First-principles data

[r2SCAN on r2SCAN+rVV10 geometries] 2×1-reconstructed Ge(100) slab with both atoms of every dimer singly H-terminated, F atom (bonded to Ge of the surface; 0.7 Å above the adsorbate-free surface's top heavy atom) of reacted ClF3 (split into ClF (on H) and 2 × F (on Ge)), adsorption density 0.78 nm⁻² (remark: other products may be lower): initial-state Bader charge of F (no core hole) = -0.76 e, Bader charge on F in the core-hole state, including the charge of the hole = -0.03 e, increase in the adsorbate's Bader electron population with the core hole (an overestimate of the charge transfer) = 0.21
[r2SCAN on r2SCAN+rVV10 geometries] fluorinated (001)-oriented m-HfO2 slab with 7.6 bridge-bonded F atoms per nm², F atom (bonded to N; one of 3 alike) of intact adsorbed NF3, adsorption density 0.95 nm⁻² (remark: one of several forms of this termination; the surface is metastable, as it has a lower form; at best metastable, as a reacted form is lower; less sure, as electrons probably drifted into a level that the hole pulls down): Bader charge on F in the core-hole state, including the charge of the hole = 0.23 e, increase in the adsorbate's Bader electron population with the core hole (an overestimate of the charge transfer) = 0.21
[r2SCAN on r2SCAN+rVV10 geometries] clean (10-10)-oriented AlN surface, F atom (bonded to C, and to Al of the surface; F-C 1.43 Å, F-surface Al 1.97 Å) of intact adsorbed hexafluoroacetylacetone (enol), adsorption density 1.08 nm⁻² (remark: at best metastable, as a reacted form is lower): initial-state Bader charge of F (no core hole) = -0.72 e, Bader charge on F in the core-hole state, including the charge of the hole = -0.01 e, increase in the adsorbate's Bader electron population with the core hole (an overestimate of the charge transfer) = 0.16
[r2SCAN] gallium nitride, (Al_{Ga}–F_{N}) defect complex, charge 0, atom: F with 1 Al at 1.75 Å and 1 Ga at 2.00 Å, part of the defect: ground-state partial charge on fluorine from Bader analysis = -0.92 e
[r2SCAN on r2SCAN+rVV10 geometries] hydroxylated β-Ga2O3(010), with 5.8 terminal OH and 5.8 bridging OH per nm², F atom (bonded to Mo; F-Mo 1.86 Å) of intact adsorbed MoF6, coverage 0.73 per nm² (remark: at best metastable, as a reacted form is lower; a bond of the surface opens; less sure, as electrons probably drifted into a level that the hole pulls down): Bader charge on F in the core-hole state, including the charge of the hole = 0.05 e, increase in the adsorbate's Bader electron population with the core hole (an overestimate of the charge transfer) = 0.42
[r2SCAN on r2SCAN+rVV10 geometries] surface-hydroxylated m-ZrO2(-111) (4.5 OH_br/nm²), F atom (bonded to C; one of 7 alike) of intact adsorbed octafluorocyclobutane, adsorption density 0.75 nm⁻²: initial-state Bader charge of F (no core hole) = -0.65 e, Bader charge on F in the core-hole state, including the charge of the hole = 0.08 e, increase in the adsorbate's Bader electron population with the core hole (an overestimate of the charge transfer) = 0.06, max–min spread in initial-state F 1s chemical shifts among like atoms = 0.26 eV
[r2SCAN on r2SCAN+rVV10 geometries] adsorbate-free Mo(110), F atom (bonded to Ta) of intact adsorbed TaF5, adsorption density 0.89 nm⁻² (remark: partly dissociated, with a bond stretched by over 18%): initial-state Bader charge of F (no core hole) = -0.64 e, Bader charge on F in the core-hole state, including the charge of the hole = 0.02 e, increase in the adsorbate's Bader electron population with the core hole (an overestimate of the charge transfer) = 0.81